Calculated properties

LAK ΔSCF on r2SCAN geometries predicts that the nearest metal to an H on metal at an O vacancy holding one H (charge -1; with two electrons trapped on metals) in InGaZnO4 in a low-density amorphous state at 5.53 g/cm³ (remark: not checked against measurements; a learned potential made the glass; some sites may ionize in a larger cell; some sites aren't minima in HSE06; most sites are probably less stable than at charge +1) has an In 3d binding energy shift scatter (1σ, 4 sites where the selected atom is In) of 0.15 eV.

LAK ΔSCF on r2SCAN geometries predicts that the metal atom (of those within 4 Å) whose 1s level changes most at an O vacancy (charge +2) in amorphous In-Ga-Zn oxide (In:Ga:Zn = 3:1:1) (remark: not checked against measurements; a learned potential made the glass; some sites aren't minima in HSE06; some sites include a lasting rearrangement of the glass) has an In 3d binding energy shift scatter (1σ, 23 sites where the selected atom is In) of 0.29 eV.